First-principles data

Compound  Symmetry  Case  Theory  Remark  Result
6-fold site of α-AlF<sub>3</sub>(01-12)  -  reaction Al* + 3 F* + 3 HNMe2(g) → Al vacancy + Al(NMe2)3(g) + 3 HF(g) at a top Al atom (originally bonded to 6 F), periodic surface cell, 1.92 nm² in area  r²SCAN+rVV10  this method missed its lab check on which materials etch  overall reaction energy, normalized per atom removed 8.94 eV
NbN  P-6m2  K migration by the vacancy mechanism, on Nb's site, paired with a vacancy of Nb  DFT-r2SCAN  a structure wasn't relaxed in its final electronic state  Q<sub>B</sub>(K, TS) from Bader charge analysis 0.61 e; μ(K) at the transition state 0.07 μB; saddle-point relaxation volume 4.0 Å³; shortest K-N interatomic distance at the saddle point 2.34 Å; shortest K-Nb interatomic distance at the saddle point 2.87 Å
Ta<sub>2</sub>C  P-3m1, trigonal  vacancy-mediated Fe diffusion, substitutional on the Ta site, paired with V_Ta  optB86b-vdW on r²SCAN geometries  not checked against measurements  vacancy–solute binding energy, positive for attraction 0.52 eV
fluorinated monoclinic ZrO2(001), with 7.5 bridging F per nm², after replacing 0.9 O per nm² by 2 F each  -  removal of one surface atom as ZrF4(g), 1.07 nm² cell  RPBE//r²SCAN+rVV10  not checked against measurements; a rebuilt layer, which a real surface needn't reach; an upper bound  E<sub>removal</sub> (easiest site found, any ligands from the surface) 2.13 eV
a shorted capacitor of polar (Pca21) Hf0.5Zr0.5O2 (001) between Ti-ended TiN(111) electrodes  -  8 cation planes thick, ordered alloy, rock-salt TiN strained to fit the film, abrupt single-domain model, polarization counted from cubic fluorite, with Y in place of all the outermost cations and 1/2 O removed for each outermost cation at its top interface  LDA on r²SCAN+rVV10 geometries  not checked against measurements  interface-averaged electron Schottky barrier in the up-polarized state minus that in the down-polarized state -0.39 eV; up-polarity energy with respect to down polarity -0.52 J/m2
hexagonal La2O3  P-3m1  Si on La's site next to Sr on La's site, charge +1, spin 1/2, about C1 symmetry, nucleus: Sr with 6 O at 2.40 to 2.78 Å, part of the defect, 5.51 Å from the atom with the most spin  DD-PBE0 on HSE06 geometries  a lower, rearranged state exists  ⁸⁷Sr quadrupolar coupling constant C<sub>Q</sub> 82.3 MHz; Voronoi spin population of the atom 0.000 electrons
gaseous IrCp(CO)(NMe3)  -  name: carbonyl(cyclopentadienyl)(trimethylamine)iridium  G0W0@ωB97X-D3(BJ)//ωB97X-D3(BJ)  not checked against measurements  vertical ionization energy from occupied level 7 (counted from the HOMO, degenerate levels as one) 11.5 eV; vertical ionization energy from occupied level 8 (counted from the HOMO, degenerate levels as one) 13.0 eV; vertical ionization energy from occupied level 9 (counted from the HOMO, degenerate levels as one) 13.2 eV; vertical ionization energy from occupied level 10 (counted from the HOMO, degenerate levels as one) 13.6 eV; vertical ionization energy from occupied level 11 (counted from the HOMO, degenerate levels as one) 13.8 eV; vertical ionization energy from occupied level 12 (counted from the HOMO, degenerate levels as one) 13.9 eV
aqueous cleavage of the Si-O bond of Si(OH)3-OH by water (helped by acetic acid)  -  associative alternative to the lowest reaction path identified, at 1 M etchant with 3 more explicit waters  ωB97M-V/C-PCM//B3LYP-D4  this method missed its lab check  largest free energy barrier at 25 °C measured from the reactants or any preceding minimum 88.3 kJ mol⁻¹
Ti(CH2)Cl3 adsorbed on Si/Ti-terminated Ti5Si3(0001)  -  -  rev-vdW-DF2  this method missed its lab check; the program warned about an electronic state  E<sub>f</sub> (vs. Ti(s), CH<sub>4</sub>(g), HCl(g), H<sub>2</sub>(g)) -5.72 eV
the reaction Hf(CH3)2* → Hf(CH2)(CH3)* + H* on Si-terminated HfSi(210) (axes b < c < a)  -  -  optB88-vdW//rev-vdW-DF2  this method puts whole depositions too far uphill  ΔE<sub>rxn</sub> (species adsorbed separately) 0.47 eV
amorphous In-Zn oxide (In:Zn = 1:3)  -  O atom (of a hydroxyl; neighbours Zn at 2.00 Å (which has 4 O), Zn at 2.01 Å (4 O), In at 2.24 Å (3 O); H at 1.006 Å; 1.01 Å from the defect) at interstitial H (charge -1; as a hydroxyl; nearest metals Zn at 2.3 Å, Zn at 2.4 Å, Zn at 2.4 Å, In at 2.7 Å and Zn at 2.8 Å)  DFT-r2SCAN  not checked against measurements; a learned potential made the glass; it may ionize in a larger cell; metals trap two of the electrons, and in HSE06 such forms are almost never as stable as charge +1; includes a lasting rearrangement of the glass; without the cell's charged background, about 0.2 eV higher per unit of positive charge; with the core hole its sign may differ  initial-state chemical shift of the O 1s binding energy from its mean in the defect-free film 0.60 eV; defect-induced initial-state shift in the O 1s binding energy of the same atom 0.75 eV
cubic Y<sub>2</sub>O<sub>3</sub>  Ia-3, cubic  Ge<sub>Y</sub>–Ge<sub>Y</sub> complex, q = +2, 6-fold coordinated Y site, host Y–O bond lengths 2.25–2.33 Å  DFT-r2SCAN  such values missed their lab check  O 1s binding energy shift relative to defect-free bulk in the initial-state approximation (single atom 3.5 Å from the defect centre) 1.33 eV; O 1s binding energy shift relative to defect-free bulk in the initial-state approximation (single atom 3.6 Å from the defect centre) 1.37 eV; O 1s binding energy shift relative to defect-free bulk in the initial-state approximation (single atom 4.5 Å from the defect centre) -0.09 eV